## antipolar Pbca-Hf₀.₇₅Zr₀.₂₅O₂ with 12.5% of the host cations replaced by yttrium and 3.12% of the oxygen sites left vacant to compensate, 0 GPa, Hf₂₁Zr₇Y₄O₆₂ quasirandom supercell, single configuration
r²SCAN+rVV10 results
mean net Bader charge of Y: 2.25 e
mean net Bader charge of Hf: 2.72 e
mean net Bader charge of Zr: 2.68 e
mean net Bader charge of O: -1.37 e

## monoclinic HfO₂, space group P21/c, doped with yttrium (12.5% of cation sites) and containing 3.12% compensating oxygen vacancies, in-plane cell vectors of the polar phase's (001) plane scaled by -2% biaxial strain, own orientation of lowest energy, one special quasi-random Hf₂₈Y₄O₆₂ cell
r²SCAN+rVV10 results
mean net Bader charge of Y: 2.23 e
mean net Bader charge of Hf: 2.70 e
mean net Bader charge of O: -1.37 e